DFT results

compound  symmetry  method  plasma frequency [eV]  square root of the mean-square Fermi velocity [×10⁵ m/s]  electrical resistivity times electron MFP [×10⁻¹⁶ Ω m²]  ħω_p,min [eV]  largest intraband plasma frequency [eV]  electrical resistivity times electron mean free path (ρ·λ) for transport along the best axis [×10⁻¹⁶ Ω m²]
Sr-Ca-Ni-In compound SrCaNi2In4  Amm2, orthorhombic  r²SCAN  4.11  5.66  17.6  3.37  4.64  14.6
Cu-In compound CuIn4  P4/mmm, tetragonal  r²SCAN  7.71  12.1  10.3  7.68  7.77  10.1
Sc-Pt-Ga compound Sc8PtGa2  C2/m, monoclinic  r²SCAN  1.72  1.72  31.1  1.53  1.99  23.8
La-Cu-Al compound LaCu2Al5  Immm, orthorhombic  r²SCAN  4.18  6.43  19.2  3.80  4.60  16.5
La2Ni2Ge2C  C2/m, monoclinic  r²SCAN  3.24  3.44  18.1  2.60  3.85  14.5
zirconium aluminum silicide (Zr2AlSi3)  Amm2, orthorhombic  r²SCAN  3.45  5.46  24.4  2.60  4.49  15.9
scandium hafnium niobium carbide (ScHfNb2C4)  R3m, rhombohedral  r²SCAN  3.82  4.99  17.5  3.74  3.97  15.8
YNiCu2  Cmcm  r²SCAN  3.89  4.46  15.4  2.34  4.49  11.8
zirconium rhodium nitride (Zr6Rh2N)  P2_1/c, monoclinic  r²SCAN  1.68  1.80  33.5  1.43  1.88  27.2
Ho2Mo2C3  C2/m  r²SCAN  2.60  3.11  25.8  2.06  3.10  18.0
CaPd6Au5  Immm  r²SCAN  4.62  7.12  17.2  4.24  5.14  14.1
Mg-In-Ga compound Mg5In2Ga5  C2/m, monoclinic  r²SCAN  6.85  10.2  11.3  6.02  7.27  10.4